Calculated properties

| Crystal | Symmetry | Functional | Result |
|---|---|---|---|
| Cs₂ZnSe₂ | Ibam, No. 72 | r²SCAN+rVV10 | distance to the next valence band 0.01 eV |
| RbKFeO₃ | P-1, No. 2 | r²SCAN+U shifted to the HSE06 gap | computed onset above band gap 0.01 eV; onset of direct absorption at 10 per μm 2.87 eV; direct absorption at 589 nm 0.00 per μm; efficiency of an ideal solar cell 0.5 μm thick by direct absorption 12.5 % |
| NbFeAl | Amm2, No. 38 | r2SCAN | resistivity times mean free path along worst axis 28.0 ×10⁻¹⁶ Ω m²; spin polarisation of current 23 % |
| Ra₂AmTaO₆ | I4/m, No. 87 | r2SCAN | effective density of valence states at 300 K 2.6e+20 per cm³; distance to the next valence band of its spin 0.00 eV; distance to the valence top of the other spin 2.40 eV |
| RaMg₂(AsO₄)₂ | R-3, No. 148 | r2SCAN | electron density of states mass 0.42 m_e; effective density of conduction states at 300 K 6.9e+18 per cm³; distance to the next conduction band 1.73 eV; hole mass 3.1 m_e; hole density of states mass 5.0 m_e; effective density of valence states at 300 K 2.8e+20 per cm³ |
| RbBe₂F₅ | C2, No. 5 | r2SCAN | computed least direct gap 8.22 eV |
| C16H12I2MnN8 | C2/c | r²SCAN+rVV10 | nearest neighbours (C–H) 1.08 Å; nearest neighbours (C–N) 1.32 Å; nearest neighbours (Mn–N) 2.27 Å; nearest neighbours (H–I) 2.79 Å |
| Mg₃PdIn₃Ge₂ | P-62m, No. 189 | r2SCAN | field gradient Vzz (Ge) -4.77 ×10²¹ V/m²; field gradient's asymmetry (Ge) 0.00; quadrupole coupling size (Ge) 22.6 MHz; highest NQR line (Ge) 3.77 MHz |